{"formula": "2H beta-gallium selenide", "case": "2D form, 2-layer stack", "xc": "LDA", "cleavage energy [J m-2]": 0.17}
{"formula": "trigonal HfZrCN (11-20) surface", "sg": "P3m1, trigonal", "case": "8.0 Å thin film", "xc": "PBEsol", "calculated E_gap [eV]": 0.00}
{"formula": "trigonal Cd4SSe2Te", "sg": "P3m1, trigonal", "case": "neutral vacancy on the Cd sublattice (next to 3 Se and 1 Te), 32-site supercell, all Δμ = 0 relative to the elemental phases", "xc": "PBEsol", "remark": "doubtful: it includes the strain energy of another functional's geometry", "E_form [eV]": 3.03}
{"formula": "Y2Al3SnSi", "sg": "Cm", "case": "(010) surface, 4.1 Å film", "xc": "PBEsol", "average nearest-neighbour interatomic distance [Å]": 2.712, "film thickness t from the outermost nuclear positions [Å]": 3.460, "shortest interatomic contact [Å]": 2.538}